DFT results

## intermetallic PdAuCuIn (Pmmm)
PET-OMat-S (machine-learned potential) results
volume: 16.5 Å³ per atom

## SbTeCl (C2/m)
GW (G0W0 from r²SCAN) results
calculated smallest direct gap: 1.784 eV

## intermetallic FeBi2 (I4/mcm)
LDA (VWN) results
net magnetic moment: 0.74 μB per atom

## MgZn5Te6 (magnesium zinc telluride) (P3m1)
MACE-MPA-0 (machine-learned potential) results
volume: 30.6 Å³ per atom